Calculated properties

With HSE06, we obtain for a defect pair of Hf-site Nb and Hf-site Lu in baddeleyite-type hafnium oxide (charge -1, spin 1/2, about C1 symmetry, nucleus: Hf with 7 O at 2.06 to 2.25 Å, 3.44 Å from the atom with the most spin) a net spin within the atom's Voronoi cell of 0.004 electrons and a d-projected spin magnetization within the atom's PAW sphere of 0.003 electrons.
With PBEsol, we obtain for the band of the umbrella of CH3 bonded to O (3 modes per cell) at the reacting site before the step O-H* + O-Hf(OMe)3* → (O)2Hf(OMe)2* + MeOH (earlier: Hf(OMe)4 monomer binds at O-H and loses OMe as MeOH) on OH-terminated amorphous SiO2 (4.1 OH nm⁻²) (1.5 nm² supercell) (remark: not checked against measurements; one small patch, and a learned potential made the glass; rough, from few k-points) an integrated IR absorption intensity per cell, summed over both in-plane polarisations of 4.1 km/mol.